{"formula": "Cd₂PbSe₃", "sg": "Imm2, no. 44", "xc": "MACE-MPA-0 (machine-learned potential)", "lowest zone-center optical phonon frequency (negative if imaginary) [cm^-1]": 21.32}
{"formula": "CuIrMo₆", "sg": "Pm3̄, no. 200", "xc": "GGA-PBEsol", "lowest zone-center optical phonon frequency (negative if imaginary) [cm^-1]": 84.86}
{"formula": "Ni₄Nb", "sg": "I4/m, no. 87", "xc": "r²SCAN", "remark": "without LO-TO splitting", "highest optical phonon frequency at Γ [cm^-1]": 244}
{"formula": "SiGeC₃", "sg": "Cm, no. 8", "xc": "HSE", "remark": "doubtful: the cell and its end members may not have kept one structure", "ΔE_mix vs. C2/m Si₂C₃ and C2/m Ge₂C₃ [meV per atom]": 5.513}